Calculated properties

At the PET-OMat-S (machine-learned potential) level, Li3PSSe3 (Cm) shows a bulk modulus B0 of 28 GPa.